Calculations on orthorhombic MgAl2Te4 in Ama2 with r²SCAN yield a harmonic mean of the directional hole effective masses of 0.628 m_0. With r²SCAN, we obtain for tetragonal BZrN2Cl in I-4m2 a harmonic mean of the directional hole effective masses of 1.141 m_0. With GGA-PBEsol, we obtain for monoclinic InAsP2Se6 in P21 a harmonic mean of the directional hole effective masses of 0.412 m_0. Calculations on Cs2MgBr4 in I4/mmm with SCAN+rVV10 (remark: doubtful) yield a harmonic mean of the directional hole effective masses of 1.656 m_0. With r2SCAN+D3(BJ)-ATM, we obtain for a 2D sheet of monoclinic MoReS4 in Pm (1 monolayer) a harmonic mean of the directional hole effective masses of 1.023 m_0. Calculations on CdSnO3 in Pnma with r²SCAN yield a harmonic mean of the directional hole effective masses of 1.955 m_0. Calculations on orthorhombic Cu2SiSe2S in Cmc21 with HSE yield a harmonic mean of the directional hole effective masses of 0.660 m_0 and an energy of mixing ΔE_mix (reference states: Cu2SiS3 and Cu2SiSe3, both in space group Cmc21) of 13.7 meV per atom. Calculations on orthorhombic Bi3InTe6 in Cmc21 with SCAN+rVV10 (remark: doubtful: the gap is so narrow that the bands may be inverted) yield a harmonic mean of the directional hole effective masses of 0.319 m_0. With HSE12s, we obtain for orthorhombic ordered WSe0.5Te1.5 in Pmc21 (remark: doubtful) a harmonic mean of the directional hole effective masses of 1.027 m_0. Calculations on monoclinic ordered Cd0.75Zn0.25Te in Cm with HSEsol yield a harmonic mean of the directional hole effective masses of 0.265 m_0. With HISS, we obtain for tetragonal CrPO5 in P4/n (remark: doubtful) a harmonic mean of the directional hole effective masses of 3.348 m_0. Calculations on orthorhombic RbNa2AsO4 in I222 with GGA-PBEsol (remark: doubtful) yield a harmonic mean of the directional hole effective masses of 3.229 m_0. With AM05, we obtain for Cs2GeCl5I in I4mm a harmonic mean of the directional hole effective masses of 1.113 m_0. Calculations on CuGaTeS in Cc with TASK yield a harmonic mean of the directional hole effective masses of 0.346 m_0. Calculations on Cu2Ge3O8 in C2/m with mBEEF (remark: not the ground state; doubtful) yield a harmonic mean of the directional hole effective masses of 1.916 m_0. With GGA-PBEsol, we obtain for MgTl2SiTe3Se in Cm a harmonic mean of the directional hole effective masses of 0.373 m_0, an arithmetic mean of the Voigt and Reuss shear moduli of 13.26 GPa, a polycrystalline Young's modulus (Hill) of 33.99 GPa, a maximum phonon frequency at Γ (simulation cell) of 373.8 cm^-1, an energy of mixing ΔE_mix (reference states: MgTl2SiTe4 and MgTl2SiSe4, both in space group I-42m) of 4.492 meV per atom and a polycrystalline Poisson's ratio ν (Hill average) of 0.282.